Simulation summary

- (0001) twin boundary in WC-type TaN, uniaxial tension normal to the boundary at 0 K, in-plane lattice fixed, 16-site bicrystal, narrowest width 2.9 Å, boundary spacing 11 Å, 520 eV plane-wave cutoff, strain relative to the clean bicrystal's length: r2SCAN distance between the N-Ta neighbours that the load stretches most (at 0% strain) 2.21 Å, distance from the center of the largest void to the nearest nucleus at 0% strain 1.8 Å